DFT results

DFT-HSE06 predicts that Cu5FeO4 [C2] has a volume per atom of 14 A^3/atom.
r²SCAN+rVV10 gives α-GeTe [R3m] (non-spin-polarized) a calculated density of 6.12 g/cm^3 and an atomisation energy per atom of 3.33 eV atom⁻¹. Measurements on GeTe (R3m) find a density of 6.14 g/cm³ and a cohesive energy of 589 kJ/mol (heats of formation).